Simulation summary

[r²SCAN+rVV10] Si2H6/monoclinic HfO2(-111) adsorption system, bare surface, molecularly adsorbed at 0.76 per nm² (remark: at best metastable, as a reacted form is lower in r2SCAN+rVV10): shortest bond from adsorbate H to surface Hf = 2.06 Å, shortest bond from adsorbate Si to surface O = 1.72 Å, largest change in Si-H bond length on adsorption = 0.162 Å, largest change in Si-Si bond length on adsorption = 0.061 Å